Relaxed structures from a DFT study of Re on B's site in Al7BN8 (Cm)

They can include metastable forms and reference structures, such as a clean host or a free molecule. Learned potentials proposed many of the starting structures, and made any amorphous part.

A periodic cell (Al105B14N120Re, charge +1, atomic moments summing to 0.9 μB), relaxed in r2SCAN:
240
Lattice="9.7746 -9.1373 5.2844 -9.7746 -9.1373 -5.2844 4.8652 -9.1373 -10.5552" pbc="T T T"
N -1.743 -19.997 -13.242
Al -4.866 -16.72 -13.151
N -1.744 -16.553 -13.245
Al 0.054 -22.889 -13.134
Al 0.054 -13.661 -13.134
Re -2.091 -18.269 -12.366
N 0.827 -21.368 -12.273
N 0.474 -18.276 -12.277
N -4.249 -15.22 -12.276
N 0.827 -15.182 -12.273
Al -2.423 -15.085 -12.249
N 2.971 -21.333 -10.674
N 2.971 -15.217 -10.673
N -1.921 -12.177 -10.677
Al 4.866 -21.323 -10.552
Al -4.916 -15.227 -10.556
Al 4.866 -15.226 -10.551
Al -0.023 -12.173 -10.551
Al 4.859 -9.138 -10.55
N 3.113 -24.368 -10.53
Al 0.112 -21.332 -10.523
N 3.078 -18.275 -10.541
N -1.773 -15.236 -10.532
Al 0.113 -15.218 -10.522
N 3.114 -12.181 -10.53
Al 0.033 -18.275 -10.442
N -1.849 -18.277 -10.348
N 5.485 -25.904 -9.638
Al 2.473 -22.882 -9.638
N 5.485 -22.819 -9.631
N 0.624 -19.804 -9.612
Al 2.497 -19.784 -9.63
N 5.466 -19.819 -9.633
Al 2.497 -16.767 -9.63
N -4.3 -16.719 -9.623
N 0.624 -16.746 -9.612
N 5.466 -16.731 -9.632
N -4.282 -13.734 -9.643
Al -2.402 -13.724 -9.633
N 0.592 -13.671 -9.63
Al 2.474 -13.668 -9.638
N 5.485 -13.731 -9.631
N 0.595 -10.681 -9.634
Al 2.469 -10.691 -9.645
N 5.486 -10.645 -9.638
Al -2.432 -16.668 -9.54
Al 4.93 -22.842 -7.857
Al -4.822 -13.701 -7.865
Al 4.93 -13.708 -7.857
Al -4.818 -10.674 -7.867
Al 4.91 -10.691 -7.867
Al 0.062 -10.647 -7.857
N 3.021 -22.967 -7.798
N 7.912 -22.645 -7.797
N 7.905 -19.907 -7.794
Al 0.066 -19.821 -7.833
Al 4.941 -19.782 -7.848
Al 9.823 -19.799 -7.848
N 3.028 -19.673 -7.791
N 3.028 -16.877 -7.79
Al 4.942 -16.768 -7.848
Al 9.823 -16.752 -7.848
Al 0.067 -16.73 -7.832
N 7.905 -16.643 -7.794
N 7.912 -13.905 -7.797
N -1.853 -13.831 -7.795
Al 0.062 -13.714 -7.849
N 3.021 -13.583 -7.797
N -6.736 -10.788 -7.807
N 3.01 -10.795 -7.802
N -1.854 -10.534 -7.802
N 3.01 -7.48 -7.802
N -1.853 -16.602 -7.742
N 0.651 -21.331 -6.98
Al 2.49 -21.322 -6.973
N 5.692 -21.314 -7.011
B 7.327 -21.289 -7.002
N 10.418 -21.303 -6.98
N 0.808 -18.275 -7.009
B 2.443 -18.275 -6.991
N 5.529 -18.275 -6.985
Al 7.367 -18.275 -6.969
N 10.581 -18.275 -7.004
B 7.327 -15.261 -7.002
N -4.074 -15.228 -7.008
B -2.437 -15.226 -6.97
N 0.651 -15.22 -6.979
Al 2.49 -15.229 -6.973
N 5.692 -15.236 -7.011
N 10.418 -15.247 -6.98
Al 7.352 -12.326 -6.965
B -7.318 -12.207 -7.022
N -4.228 -12.188 -7.012
Al -2.389 -12.183 -6.987
N 0.808 -12.181 -7.013
B 2.433 -12.181 -6.997
N 5.525 -12.192 -6.992
N -4.069 -9.137 -7.029
B -2.434 -9.137 -7.013
N 0.656 -9.138 -6.998
Al 2.494 -9.138 -6.98
N 5.568 -9.137 -7.002
N -6.783 -12.222 -5.452
N 2.97 -18.275 -5.398
N 12.738 -18.275 -5.384
N -1.915 -15.223 -5.38
N 7.853 -15.236 -5.392
N 2.961 -12.179 -5.399
N -1.894 -9.137 -5.418
N 2.962 -6.095 -5.399
N 3.13 -21.323 -5.252
Al 5.006 -21.318 -5.252
Al 4.869 -18.275 -5.272
Al 9.883 -18.275 -5.25
Al -0.014 -15.228 -5.266
N 3.13 -15.227 -5.251
Al 5.006 -15.231 -5.253
Al 9.751 -15.24 -5.268
Al -4.883 -12.199 -5.302
N -1.749 -12.192 -5.263
Al 0.124 -12.189 -5.258
Al 4.857 -12.185 -5.272
Al -4.743 -9.138 -5.274
Al -0.001 -9.137 -5.286
Al 0.124 -6.087 -5.258
Al 0.122 -18.275 -5.246
N 8.011 -18.275 -5.249
N 8.001 -12.178 -5.247
N -6.635 -9.138 -5.243
N 3.1 -9.137 -5.242
Al 4.97 -9.137 -5.218
Al -7.292 -10.696 -4.477
Al -7.294 -7.579 -4.482
N 0.609 -19.824 -4.353
Al 2.49 -19.831 -4.367
N 5.491 -19.771 -4.357
Al 7.37 -19.762 -4.36
Al -2.395 -16.784 -4.356
N 5.491 -16.778 -4.357
Al 7.37 -16.788 -4.36
N 0.609 -16.726 -4.353
Al 2.49 -16.719 -4.367
Al 12.243 -16.721 -4.361
N -4.281 -13.682 -4.355
Al -2.394 -13.671 -4.36
N 0.607 -13.731 -4.355
Al 2.485 -13.736 -4.37
N 5.492 -13.678 -4.358
N -4.236 -10.693 -4.406
Al -2.362 -10.689 -4.399
N 0.588 -10.636 -4.353
Al 2.47 -10.63 -4.357
N -4.236 -7.583 -4.406
Al -2.362 -7.586 -4.399
N 0.588 -7.638 -4.352
Al 2.47 -7.644 -4.357
N 0.607 -4.545 -4.355
Al 2.485 -4.538 -4.37
N 10.369 -16.731 -4.349
Al 7.372 -13.69 -4.349
N 10.366 -13.741 -4.347
N 5.473 -10.694 -4.338
Al 7.341 -10.747 -4.255
Al 0.074 -16.764 -2.576
Al 9.837 -16.766 -2.572
Al 4.956 -16.738 -2.583
Al 0.071 -13.693 -2.581
Al 4.952 -13.71 -2.581
Al 9.836 -13.698 -2.566
Al -4.693 -10.755 -2.638
Al 0.049 -10.667 -2.575
Al 4.932 -10.649 -2.558
Al 0.049 -7.608 -2.574
Al 4.934 -7.625 -2.558
Al -4.689 -7.521 -2.637
Al 0.071 -4.582 -2.58
N -1.842 -16.88 -2.515
N 7.92 -16.878 -2.518
N 3.038 -16.625 -2.522
N 3.032 -13.819 -2.532
N -1.845 -13.584 -2.515
N 7.921 -13.582 -2.511
N -1.891 -10.774 -2.521
N 7.921 -10.811 -2.458
N 3.021 -10.53 -2.517
N 3.022 -7.744 -2.517
N -1.892 -7.501 -2.52
N -1.845 -4.691 -2.514
N 3.033 -4.456 -2.532
N 0.665 -18.275 -1.707
Al 2.506 -18.276 -1.714
Al -2.383 -15.238 -1.702
N 0.82 -15.224 -1.739
B 2.456 -15.205 -1.738
N 5.546 -15.224 -1.728
Al 7.385 -15.229 -1.703
N 10.583 -15.232 -1.729
B 12.207 -15.231 -1.712
B -2.423 -12.221 -1.702
N 0.647 -12.178 -1.716
Al 2.49 -12.177 -1.705
N 5.7 -12.183 -1.724
B 7.337 -12.186 -1.685
Al -2.437 -9.138 -1.702
N 0.802 -9.137 -1.733
B 2.442 -9.137 -1.714
N 5.537 -9.137 -1.706
Al 7.378 -9.138 -1.674
B -2.423 -6.054 -1.701
N 0.647 -6.097 -1.716
Al 2.49 -6.098 -1.704
N 0.821 -3.051 -1.738
Al -2.383 -3.037 -1.701
N 2.991 -15.19 -0.168
N 7.86 -12.19 -0.095
N 2.972 -9.137 -0.12
Al 0.118 -15.217 0.015
Al 4.892 -15.214 -0.018
N 8.025 -15.221 0.022
N 3.131 -12.17 0.02
Al 5.009 -12.177 0.03
Al 9.76 -12.185 0.018
Al 0.109 -9.138 0.02
Al 4.874 -9.138 0.011
N 8.02 -9.138 0.044
N 3.131 -6.106 0.021
Al 5.01 -6.099 0.03
Al 0.119 -3.057 0.016
Al 2.498 -13.655 0.906
N 5.494 -13.73 0.93
Al 7.38 -13.742 0.924
Al 2.487 -10.684 0.915
N 5.498 -10.633 0.931
Al 7.38 -10.629 0.928
Al 2.487 -7.591 0.916
N 5.498 -7.643 0.931
Al 2.498 -4.62 0.907
Al 9.849 -10.649 2.708
N 7.932 -10.532 2.769
B 7.346 -9.138 3.567

A periodic cell (Al105B14N120Re, charge +3, atomic moments summing to 0.9 μB), relaxed in r2SCAN with forces of up to 0.11 eV/Å left:
240
Lattice="9.7746 -9.1373 5.2844 -9.7746 -9.1373 -5.2844 4.8652 -9.1373 -10.5552" pbc="T T T"
N -1.761 -19.85 -13.206
Al -4.902 -16.656 -13.178
N -1.763 -16.699 -13.208
Al 0.065 -22.893 -13.138
Al 0.065 -13.656 -13.137
N 0.818 -21.366 -12.267
Re -2.238 -18.273 -12.258
N 0.521 -18.274 -12.258
N -4.227 -15.227 -12.273
N 0.817 -15.182 -12.267
Al -2.406 -15.075 -12.238
N 2.966 -21.334 -10.668
N 2.966 -15.214 -10.668
N -1.917 -12.177 -10.68
Al -4.914 -15.219 -10.55
N 3.12 -24.374 -10.524
Al 0.13 -21.343 -10.514
Al 4.867 -21.322 -10.548
N 3.076 -18.274 -10.525
N -1.758 -15.233 -10.533
Al 0.131 -15.205 -10.514
Al 4.867 -15.226 -10.548
Al -0.019 -12.17 -10.55
N 3.12 -12.174 -10.524
N -1.866 -18.276 -10.428
Al 0.14 -18.274 -10.446
Al 2.457 -10.685 -9.652
N 5.493 -25.913 -9.627
Al 2.479 -22.889 -9.631
N 5.487 -22.822 -9.627
N 0.617 -19.804 -9.602
Al 2.512 -19.789 -9.616
N 5.465 -19.821 -9.627
Al 2.512 -16.759 -9.615
N -4.274 -16.726 -9.626
N 0.617 -16.745 -9.602
N 5.465 -16.728 -9.627
N -4.273 -13.738 -9.64
Al -2.395 -13.708 -9.629
N 0.598 -13.666 -9.622
Al 2.479 -13.659 -9.63
N 5.486 -13.727 -9.627
N 0.592 -10.68 -9.629
N 5.493 -10.635 -9.627
Al -2.419 -16.606 -9.502
Al 4.94 -22.831 -7.855
Al -4.822 -13.697 -7.861
Al 4.94 -13.718 -7.854
Al 4.873 -10.755 -7.893
Al -4.816 -10.674 -7.867
Al 0.055 -10.647 -7.853
N 3.031 -22.976 -7.788
N 7.925 -22.669 -7.808
N 7.906 -19.915 -7.791
Al 0.081 -19.818 -7.813
Al 4.946 -19.781 -7.842
Al 9.827 -19.799 -7.846
N 3.031 -19.676 -7.782
N 3.031 -16.873 -7.782
Al 4.946 -16.768 -7.842
Al 9.827 -16.75 -7.846
Al 0.081 -16.731 -7.812
N 7.906 -16.634 -7.791
N 7.925 -13.88 -7.808
N -1.851 -13.833 -7.793
Al 0.066 -13.711 -7.842
N 3.031 -13.573 -7.788
N -6.734 -10.792 -7.806
N 3.01 -10.782 -7.8
N -1.856 -10.533 -7.8
N 3.01 -7.492 -7.8
N -1.839 -16.614 -7.738
N 0.658 -21.334 -6.975
Al 2.496 -21.325 -6.966
N 5.7 -21.316 -7.006
B 7.328 -21.279 -6.994
N 10.422 -21.303 -6.977
N 0.816 -18.275 -7
B 2.449 -18.274 -6.977
N 5.532 -18.275 -6.983
Al 7.369 -18.275 -6.969
N 10.582 -18.274 -7.001
B 7.328 -15.269 -6.994
N -4.068 -15.227 -7.009
B -2.436 -15.213 -6.957
N 0.658 -15.215 -6.975
Al 2.496 -15.224 -6.966
N 5.7 -15.233 -7.006
N 10.421 -15.245 -6.977
Al 7.369 -12.336 -6.953
B -7.318 -12.202 -7.029
N -4.228 -12.187 -7.007
Al -2.39 -12.181 -6.985
N 0.814 -12.179 -7.006
B 2.429 -12.191 -6.984
N 5.548 -12.184 -6.989
N -4.069 -9.137 -7.028
B -2.438 -9.137 -7.014
N 0.645 -9.137 -6.99
Al 2.471 -9.137 -6.981
N 5.63 -9.137 -6.998
N 2.973 -18.274 -5.394
N 12.738 -18.274 -5.383
N -1.913 -15.222 -5.382
N 7.857 -15.235 -5.395
N -6.778 -12.217 -5.436
N 2.97 -12.175 -5.395
N -1.908 -9.137 -5.41
N 2.971 -6.098 -5.395
Al 4.873 -18.274 -5.269
Al 14.623 -18.274 -5.276
Al -0.01 -15.225 -5.261
Al 9.755 -15.241 -5.266
Al -4.878 -12.203 -5.299
N -1.753 -12.191 -5.26
Al 0.118 -12.188 -5.254
Al 4.86 -12.192 -5.266
N -6.628 -9.137 -5.263
Al -4.737 -9.138 -5.28
Al -0.015 -9.137 -5.279
Al 0.118 -6.086 -5.254
N 3.135 -21.326 -5.247
Al 5.008 -21.317 -5.248
Al 0.125 -18.274 -5.237
N 8.01 -18.274 -5.249
Al 9.88 -18.274 -5.249
N 3.135 -15.222 -5.247
Al 5.008 -15.231 -5.248
N 8.016 -12.179 -5.248
N 3.097 -9.136 -5.245
Al 4.924 -9.136 -5.148
Al -7.292 -10.682 -4.517
Al -7.292 -7.592 -4.518
N 0.612 -19.826 -4.351
Al 2.492 -19.832 -4.367
N 5.494 -19.772 -4.355
Al 7.371 -19.759 -4.359
Al -2.395 -16.783 -4.352
N 5.494 -16.776 -4.355
Al 7.371 -16.79 -4.358
N 0.612 -16.723 -4.351
Al 2.493 -16.716 -4.367
Al 12.232 -16.725 -4.368
N -4.274 -13.682 -4.354
Al -2.391 -13.672 -4.358
N 0.607 -13.727 -4.35
Al 2.483 -13.738 -4.363
N 5.502 -13.673 -4.356
N -4.252 -10.69 -4.391
Al -2.363 -10.691 -4.397
Al 2.456 -10.636 -4.352
N -4.252 -7.584 -4.391
Al -2.364 -7.582 -4.397
Al 2.456 -7.636 -4.352
N 0.607 -4.547 -4.35
Al 2.483 -4.535 -4.363
N 10.366 -16.731 -4.345
Al 7.38 -13.704 -4.345
N 10.372 -13.745 -4.338
N 5.5 -10.685 -4.341
N 0.583 -10.635 -4.349
N 0.583 -7.638 -4.35
Al 7.355 -10.806 -4.217
Al 0.074 -16.764 -2.577
Al 9.83 -16.764 -2.569
Al 4.958 -16.736 -2.583
Al 0.073 -13.692 -2.576
Al 4.953 -13.714 -2.577
Al 9.84 -13.7 -2.558
Al -4.635 -10.734 -2.615
Al 0.051 -10.668 -2.57
Al 0.051 -7.605 -2.57
Al -4.634 -7.54 -2.615
Al 0.072 -4.581 -2.576
N -1.84 -16.88 -2.513
N 7.918 -16.878 -2.515
N 3.04 -16.619 -2.521
N 3.034 -13.823 -2.526
N -1.845 -13.581 -2.508
N 7.923 -13.578 -2.508
N -1.895 -10.778 -2.517
N 7.936 -10.798 -2.454
Al 4.934 -10.652 -2.543
N 3.026 -10.532 -2.521
N 3.026 -7.741 -2.521
Al 4.934 -7.621 -2.542
N -1.895 -7.495 -2.517
N -1.846 -4.693 -2.508
N 3.034 -4.451 -2.526
N 0.668 -18.274 -1.705
Al 2.507 -18.274 -1.733
Al -2.38 -15.24 -1.698
N 0.825 -15.226 -1.735
B 2.457 -15.209 -1.745
N 5.547 -15.224 -1.723
Al 7.385 -15.23 -1.701
N 10.589 -15.232 -1.722
B 12.204 -15.22 -1.7
B -2.416 -12.226 -1.698
N 0.647 -12.177 -1.712
Al 2.489 -12.179 -1.702
N 5.706 -12.184 -1.724
B 7.338 -12.197 -1.672
Al -2.394 -9.137 -1.696
N 0.801 -9.137 -1.73
B 2.442 -9.137 -1.709
N 5.54 -9.136 -1.705
Al 7.381 -9.137 -1.659
N 0.647 -6.096 -1.712
Al 2.489 -6.094 -1.702
B -2.416 -6.047 -1.698
Al -2.38 -3.034 -1.698
N 0.825 -3.047 -1.735
N 2.996 -15.194 -0.152
N 7.862 -12.189 -0.098
N 2.972 -9.137 -0.121
Al 0.121 -15.214 0.012
Al 4.897 -15.209 -0.014
N 8.021 -15.22 0.024
N 3.135 -12.169 0.02
Al 5.012 -12.177 0.033
Al 9.764 -12.186 0.023
Al 0.117 -9.137 0.028
Al 4.875 -9.137 0.018
N 3.135 -6.104 0.02
Al 5.012 -6.097 0.033
Al 0.121 -3.059 0.012
N 8.024 -9.137 0.05
Al 2.501 -13.652 0.902
N 5.5 -13.73 0.93
Al 7.383 -13.738 0.927
Al 2.488 -10.685 0.916
N 5.498 -10.633 0.932
Al 7.379 -10.627 0.933
Al 2.488 -7.589 0.917
N 5.498 -7.641 0.932
Al 2.5 -4.622 0.902
Al 9.849 -10.648 2.707
N 7.934 -10.531 2.772
B 7.344 -9.137 3.562

A periodic cell (Al42B5N48Re, charge -3, atomic moments summing to 0.7 μB), relaxed in r2SCAN with forces of up to 0.37 eV/Å left:
96
Lattice="9.7657 0 0.0055 4.8829 -9.1373 0.0027 -0.0177 0 -10.5579" pbc="T T T"
Al 9.895 -9.121 -10.521
Al 9.776 -6.053 -10.542
Al 4.998 -6.05 -10.527
N 12.898 -6.022 -10.501
N 8.047 -3.028 -10.525
Al 9.945 -3.035 -10.542
Al 0.014 0.001 -10.548
Al 4.742 -3.002 -10.423
N 5.478 -7.615 -9.651
Al 7.364 -7.591 -9.749
N 10.431 -7.564 -9.685
Al 12.287 -7.551 -9.645
N 10.4 -4.569 -9.611
N 5.518 -4.541 -9.632
Al 7.375 -4.509 -9.632
N 5.557 -1.484 -9.647
Al 7.39 -1.536 -9.631
N 10.393 -1.49 -9.628
Al 2.567 -4.437 -9.542
Al 2.552 -1.499 -9.538
N 3.504 -2.842 -8.592
N 8.047 -7.292 -8.088
Al 4.906 -7.57 -7.855
Al 9.872 -7.562 -7.924
Al 4.811 -4.463 -7.889
Al 4.755 -1.571 -7.905
N 12.75 -7.577 -7.789
Al 9.856 -4.559 -7.841
N 7.937 -4.357 -7.783
N 7.92 -1.649 -7.782
Al 9.86 -1.504 -7.843
N 2.949 -4.968 -7.662
Re 7.732 -9.101 -7.081
N 5.524 -9.09 -6.993
N 10.301 -9.109 -6.97
B 12.186 -6.182 -6.96
N 10.558 -6.118 -6.971
N 5.503 -6.032 -7.013
Al 7.341 -5.971 -7.015
Al 2.543 -3.17 -7.047
N 5.748 -3.016 -6.989
B 7.332 -3.02 -7.016
N 10.455 -3.036 -6.993
Al 7.308 -0.047 -6.972
N 7.891 -3.05 -5.367
N 12.739 -6.171 -5.339
Al 4.865 -6.088 -5.288
N 7.976 -6.103 -5.261
Al 9.856 -6.127 -5.252
N 3.126 -3.094 -5.27
Al 9.771 -3.052 -5.286
Al 5.011 -3.044 -5.272
Al 4.963 -9.132 -5.248
Al 4.882 -0.033 -5.185
N 7.956 -0.021 -5.224
N 3.047 -0.037 -4.965
Al 2.489 -4.599 -4.397
N 5.494 -4.592 -4.35
Al 7.367 -4.591 -4.369
N 10.368 -4.567 -4.374
N 10.35 -1.555 -4.352
Al 12.246 -7.667 -4.312
N 5.465 -7.584 -4.336
Al 7.345 -7.566 -4.294
N 10.378 -7.635 -4.313
Al 2.47 -1.627 -4.326
N 5.522 -1.543 -4.315
Al 7.381 -1.524 -4.337
Al 4.947 -7.611 -2.556
Al 9.822 -4.572 -2.595
N 3.036 -4.488 -2.592
Al 4.942 -4.539 -2.565
Al 9.814 -1.51 -2.576
N 12.8 -7.74 -2.474
Al 9.829 -7.591 -2.548
N 7.913 -7.447 -2.482
N 7.91 -4.67 -2.536
N 3.023 -1.689 -2.537
Al 4.944 -1.557 -2.544
N 7.913 -1.391 -2.495
B 2.447 -3.031 -1.768
N 10.543 -3.043 -1.786
N 10.587 -9.13 -1.73
B 12.23 -9.127 -1.692
N 5.7 -6.077 -1.732
B 7.352 -6.062 -1.711
N 10.43 -6.066 -1.713
Al 12.274 -6.054 -1.67
Al 7.364 -3.039 -1.664
N 0.666 0 -1.727
Al 2.509 -0.029 -1.731
N 5.523 -3.049 -1.648
N 2.898 -3.044 -0.343
N 7.884 -6.034 -0.184
N 12.791 -9.118 -0.12
N 8.037 -9.126 -0.018

A periodic cell (Al42B5N48Re, charge +4), relaxed in HSE06 with forces of up to 0.12 eV/Å left:
96
Lattice="9.7657 0 0.0055 4.8829 -9.1373 0.0027 -0.0177 0 -10.5579" pbc="T T T"
N 12.901 -6.099 -10.54
N 8.018 -3.039 -10.542
N 3.121 -0.001 -10.528
Al 7.335 -7.592 -9.818
Al 2.452 -1.547 -9.821
N 10.363 -7.583 -9.663
Al 12.242 -7.591 -9.709
Al 2.48 -4.63 -9.659
Al 7.363 -4.509 -9.656
N 5.479 -1.555 -9.666
Al 7.359 -1.548 -9.711
N 5.485 -7.639 -9.634
N 10.369 -4.593 -9.624
N 5.487 -4.545 -9.627
N 10.368 -1.5 -9.632
N 7.965 -7.613 -7.869
Al 10.038 -7.556 -7.886
Al 4.824 -7.484 -7.936
Al 4.947 -4.585 -7.868
Al 9.83 -4.553 -7.865
Al 9.707 -1.655 -7.934
Al 5.154 -1.581 -7.889
N 3.082 -1.525 -7.872
N 12.723 -7.498 -7.808
N 3.037 -4.752 -7.8
N 7.92 -4.387 -7.797
N 7.84 -1.64 -7.811
N 5.538 -6.111 -6.998
N 10.594 -6.052 -6.987
B 12.215 -6.076 -6.973
N 5.71 -3.084 -6.99
B 7.332 -3.061 -6.975
N 10.422 -3.028 -6.995
N 0.762 -0.003 -7.021
Re 2.569 -0.001 -7.01
N 5.447 0 -6.988
Al 7.357 0 -6.978
Al 7.35 -5.924 -6.936
Al 2.467 -3.214 -6.939
N 12.744 -6.096 -5.411
N 7.86 -3.042 -5.414
Al 4.868 -6.089 -5.27
N 8.013 -6.092 -5.254
N 3.13 -3.046 -5.257
Al 9.751 -3.05 -5.267
N 3.029 -0.001 -5.254
N 7.958 -0.001 -5.25
Al 9.897 -6.072 -5.235
Al 5.014 -3.066 -5.238
Al 5.044 -0.001 -5.19
Al 0.021 -0.001 -5.117
N 5.502 -7.595 -4.353
N 5.501 -4.609 -4.36
N 10.384 -4.529 -4.357
N 10.38 -7.612 -4.336
Al 12.259 -7.62 -4.335
Al 2.497 -4.561 -4.346
Al 7.38 -4.577 -4.344
N 5.497 -1.526 -4.338
Al 7.376 -1.519 -4.337
N 10.384 -1.543 -4.349
Al 7.351 -7.452 -4.224
Al 2.468 -1.687 -4.227
Al 4.966 -4.559 -2.578
Al 9.848 -4.58 -2.575
N 12.81 -7.747 -2.516
Al 4.95 -7.62 -2.547
Al 9.861 -7.593 -2.546
N 7.941 -7.471 -2.469
N 7.929 -4.702 -2.521
N 3.046 -4.436 -2.524
N 3.058 -1.668 -2.472
Al 4.978 -1.545 -2.549
Al 9.833 -1.519 -2.543
N 7.927 -1.392 -2.518
N 5.726 -6.089 -1.74
B 7.347 -6.051 -1.717
N 10.444 -6.08 -1.712
Al 12.277 -6.087 -1.705
B 2.464 -3.088 -1.72
N 5.561 -3.058 -1.715
Al 7.394 -3.052 -1.708
N 10.609 -3.049 -1.736
N 0.676 0 -1.715
Al 2.51 -0.001 -1.717
N 5.72 0 -1.742
B 7.344 -0.001 -1.736
N 7.872 -6.046 -0.144
N 2.99 -3.093 -0.146
N 7.867 -0.001 -0.143
Al 5.016 -6.07 -0.001
Al 9.772 -6.068 -0.015
Al 4.89 -3.071 -0.018
Al 9.899 -3.069 0.002
Al 5.025 -0.001 0.002
Al 9.753 -0.001 -0.012

A periodic cell (Al42B5N48Re, charge +3, net moment 1 μB), relaxed in HSE06 with forces of up to 0.26 eV/Å left:
96
Lattice="9.7657 0 0.0055 4.8829 -9.1373 0.0027 -0.0177 0 -10.5579" pbc="T T T"
Al 4.997 -6.076 -10.551
Al 5.006 -0.001 -10.551
N 12.898 -6.097 -10.541
Al 9.881 -3.062 -10.548
N 8.017 -3.042 -10.543
N 3.119 -0.002 -10.526
Al 7.334 -7.593 -9.791
Al 2.455 -1.547 -9.785
N 10.375 -7.584 -9.666
Al 12.251 -7.59 -9.695
Al 2.481 -4.627 -9.658
Al 7.364 -4.512 -9.656
N 5.493 -1.554 -9.669
Al 7.368 -1.549 -9.697
N 5.476 -7.638 -9.632
N 10.369 -4.594 -9.626
N 5.487 -4.544 -9.629
N 10.362 -1.5 -9.629
N 7.991 -7.582 -7.922
Al 4.854 -7.528 -7.901
Al 9.989 -7.547 -7.893
Al 4.949 -4.591 -7.866
Al 9.833 -4.545 -7.863
N 3.118 -1.555 -7.913
Al 5.104 -1.589 -7.896
Al 9.739 -1.607 -7.899
N 12.732 -7.5 -7.804
N 3.038 -4.75 -7.8
N 7.922 -4.388 -7.798
N 7.849 -1.637 -7.807
Re 7.503 -9.129 -6.98
N 10.296 -9.136 -6.983
N 5.544 -6.108 -6.998
N 10.598 -6.054 -6.991
B 12.215 -6.077 -6.98
Al 7.363 -5.95 -6.959
Al 2.479 -3.183 -6.963
N 5.716 -3.082 -6.995
B 7.333 -3.058 -6.982
N 10.426 -3.028 -6.995
N 0.737 0.001 -7.014
Al 7.339 0 -6.98
N 12.746 -6.096 -5.411
N 7.862 -3.044 -5.413
Al 4.874 -6.091 -5.274
N 8.012 -6.097 -5.26
N 3.129 -3.045 -5.262
Al 9.755 -3.049 -5.271
N 7.955 -0.001 -5.253
Al 9.897 -6.075 -5.241
Al 5.013 -3.064 -5.245
Al 0.034 0 -5.162
N 3.007 -0.01 -5.185
Al 5.016 -0.001 -5.181
N 5.494 -7.595 -4.35
Al 2.498 -4.557 -4.356
N 5.5 -4.607 -4.361
Al 7.38 -4.583 -4.354
N 10.383 -4.532 -4.358
N 10.383 -7.612 -4.334
Al 12.262 -7.623 -4.339
N 5.5 -1.527 -4.337
Al 7.379 -1.517 -4.341
N 10.372 -1.544 -4.348
Al 7.351 -7.47 -4.234
Al 2.463 -1.674 -4.237
Al 4.949 -7.622 -2.551
Al 4.964 -4.561 -2.579
Al 9.847 -4.577 -2.576
Al 4.973 -1.547 -2.551
N 12.807 -7.747 -2.515
Al 9.857 -7.593 -2.547
N 7.937 -7.469 -2.47
N 7.928 -4.701 -2.525
N 3.045 -4.438 -2.527
N 3.053 -1.673 -2.473
Al 9.831 -1.517 -2.548
N 7.924 -1.392 -2.517
N 5.722 -6.089 -1.738
B 7.347 -6.057 -1.715
N 10.442 -6.079 -1.713
Al 12.276 -6.087 -1.705
B 2.465 -3.082 -1.717
N 5.559 -3.059 -1.716
Al 7.393 -3.052 -1.708
N 10.605 -3.049 -1.734
N 0.674 -0.001 -1.715
Al 2.509 -0.003 -1.709
N 5.716 -0.001 -1.742
B 7.343 -0.001 -1.731
N 7.87 -6.05 -0.148
N 2.988 -3.089 -0.148
N 7.869 -0.001 -0.143
Al 9.772 -6.072 -0.013
Al 4.89 -3.066 -0.016
Al 9.757 -0.001 -0.008
